| formula | symmetry | functional | result |
|---|---|---|---|
| Na2LuAgO3 | P4/mmm | DFT-r2SCAN | density 6.74 g/cm³; cohesive energy 4.60 eV/atom |
| Ti3GeN2 | R3m | DFT-r2SCAN | resistivity at 300 K of a square wire 8 nm wide in r2SCAN 64.6 μΩ cm |
| YOS | I4/mmm | r2SCAN+rVV10 | density 4.31 g/cm³; energy above competing phases 77 meV/atom; cohesive energy 6.32 eV/atom |
| NaLi2TaO4 | C2/m | DFT-r2SCAN | net magnetic moment 0.00 μB/atom |
| Zn2P2Se6 | R-3 | DFT-HSE06 | computed band gap 2.22 eV |
| ZrGeO4 | I41/amd | DFT-r2SCAN | net magnetic moment 0.00 μB/atom |
| As4SeS4 | C2/c | r2SCAN+rVV10 | density 3.56 g/cm³; cohesive energy 3.15 eV/atom |
| NaCu6Se4 | R-3m | r2SCAN+rVV10, from the optical spectrum | plasma energy of the free electrons 2.07 eV |